First-principles data

Compound; Symmetry; Theory; Result
Ba5Mg4Ag; P4/mmm; r2SCAN; volume 40 A^3/atom
Bi2GaTaO7; Imma; r2SCAN; "electron density-of-states effective mass 0.53 m₀; effective density of states for electrons at room temperature 9.7e+18 cm^-3; splitting between the lowest and second-lowest conduction bands 0.64 eV; hole effective mass 4.5 m₀; m*_DOS,h 8.3 m₀; hole effective density of states (Nv) at room temperature 6e+20 cm^-3"